1. one O atom on free-standing monolayer h-BN with a 21.8° tilt boundary of pentagons and heptagons, with B-B bonds, the relaxed defect's two sides differ, and one is called the upper, at the transition state for passing through: r²SCAN+rVV10 (remark: bonds of the sheet break open) wavenumber of the guest's highest vibration in the harmonic approximation (sheet immobilised) 1269 1/cm, frozen-sheet ν̃_harm of the 2nd highest guest mode 780 1/cm
2. one HF molecule on free-standing monolayer h-BN with a triangular 16-atom hole (ten B and six N) whose 12 rim atoms are replaced by O, the relaxed defect's two sides differ, and one is called the upper, at the transition state for passing through: r²SCAN+rVV10 (remark: within the noise) 5th highest harmonic vibrational frequency of the guest with the sheet fixed 23 1/cm, wavenumber of the imaginary mode along the path with the sheet atoms held in place 30 1/cm
3. one N atom on free-standing graphene with a divacancy whose 4 rim atoms are replaced by O, where it lands: r²SCAN+rVV10 wavenumber of the guest's highest vibration in the harmonic approximation (sheet immobilised) 924 1/cm, frozen-sheet ν̃_harm of the 2nd highest guest mode 641 1/cm, 3rd highest harmonic wavenumber of the guest with the sheet frozen 415 1/cm
4. one O atom on free-standing graphene with a single C vacancy whose 3 rim atoms are replaced by N, at the transition state for passing through: r²SCAN+rVV10 (remark: bonds of the sheet break open) wavenumber of the guest's highest vibration in the harmonic approximation (sheet immobilised) 1226 1/cm, frozen-sheet ν̃_harm of the 2nd highest guest mode 650 1/cm, frozen-sheet harmonic wavenumber, 3rd highest guest mode, signed (negative for imaginary) -134 1/cm
5. one Se atom on free-standing monolayer h-BN, 21.8° tilt grain boundary (pentagons and heptagons, N–N bonds), the relaxed defect's two sides differ, and one is called the upper, at the transition state for passing through: r²SCAN+rVV10 (remark: bonds of the sheet break open) wavenumber of the guest's highest vibration in the harmonic approximation (sheet immobilised) 406 1/cm, frozen-sheet ν̃_harm of the 2nd highest guest mode 283 1/cm, frozen-sheet harmonic wavenumber, 3rd highest guest mode, signed (negative for imaginary) -161 1/cm
6. one S atom on free-standing monolayer 1H-MoS2 with O in place of one S of the upper face, at the transition state for passing through: r²SCAN+rVV10 (remark: bonds of the sheet break open; the guest pulls one of the sheet's atoms from its place; changing places with one of the sheet's atoms may be far easier) wavenumber of the guest's highest vibration in the harmonic approximation (sheet immobilised) 549 1/cm, frozen-sheet ν̃_harm of the 2nd highest guest mode 498 1/cm